Calculated properties

When interstitial-type Cu defect near the boundary of non-crystalline Al2O3 on non-crystalline InGaZnO4 (d = 1.2 Å from interface 1 into a-InGaZnO4, bonding: 4 O (q = +3), 3 O (q = +1)) is calculated with TASK (remark: one site in one model), the (+2/+1) charge transition level above the VBM of amorphous InGaZnO4 is 1.24 eV.
We ran HSE06 on N_O near the a-SiO2/a-InGaZnO4 interface (6.5 Å from interface 1 on the amorphous InGaZnO4 side) (remark: one site in one model; a metastable level; the glass itself may hold the carrier; includes a wider rearrangement of the stack; its depth differs with its charge; this method missed its lab check) and found that its (+2/+1) charge transition level above the VBM of amorphous InGaZnO4 is 2.46 eV and its (+1/0) charge transition level above the VBM of amorphous InGaZnO4 is 2.07 eV.
We ran HSE06 on C_O with added H near the a-HfO2/a-InGaZnO4 interface (1.0 Å from interface 2 on the amorphous InGaZnO4 side) (remark: one site in one model; a metastable level; the glass itself may hold the carrier; the passivant doesn't stay bonded at the defect; includes a wider rearrangement of the stack; this method missed its lab check) and found that its (+4/+3) charge transition level above the VBM of amorphous InGaZnO4 is 2.55 eV.